First-principles data

Compound	Symmetry	System	Theory	Result	lab value
tetragonal Co<sub>2</sub>PtSc	P4/mmm, #123	spins parallel	DFT (PBEsol)	density of states within about 0.4 eV of the Fermi energy 1.185 states/eV per atom; spin polarization P close to the Fermi level -65.53 %; highest spin magnetic moment among all atomic sites 1.347 μ_B	-
ZnSn2Se3	I4/mmm	-	PET-OMat-S (machine-learned potential)	single-crystal elastic constant C11 61.47 GPa; single-crystal elastic constant C12 31.38 GPa; single-crystal elastic constant C13 6.94 GPa; single-crystal elastic constant C33 55.05 GPa; single-crystal elastic constant C44 -4.79 GPa	-
tetragonal ZnGeAs<sub>2</sub>	P-4m2, #115	-	DFT (PBEsol)	unit-cell edge length a 3.983 Å; unit cell dimension c 5.659 Å; crystallographic density D<sub>x</sub> 5.323 g cm⁻³; mean NN distance 2.429 Å	ZnGeAs2 (chalcopyrite, I-42d): density = 5.32 g/cm³
RbCoO2	P63/mmc	-	LDA+U	Θ<sub>D</sub> (elastic) 558.1 K	-